Computed values

compound  symmetry  measured  method  calculated band gap Eg [eV]
AgBS2  I-42d, No. 122  -  G0W0 with spin-orbit coupling  3.16
V24AlBi7O72  C2, No. 5  -  HSE06 hybrid DFT  3.69
ZnAl2Te4  I-4  -  DD-RSH-CAM with spin-orbit coupling  2.42
Mo2BaTeO9  P21, No. 4  -  r²SCAN+rVV10  3.07
Mg16Sn8Ge8P31N  P1  -  r²SCANh  2.05
AlMnSi  I4/mmm, No. 139  -  r2SCAN meta-GGA  0.00
cubic germanium telluride  Fm-3m, No. 225  GeTe (R3m): optical gap = 0.5 eV  QSGW  0.34
Mo7OsS16  Amm2, No. 38  -  HSE06 hybrid DFT  0.92